DFT results

Within PET-OMat-S (machine-learned potential), SnGeSi6 in Cm (Cm order with 50% unlike pairs) is found to have an energy relative to the P-42m ordering of -2.468 meV atom⁻¹.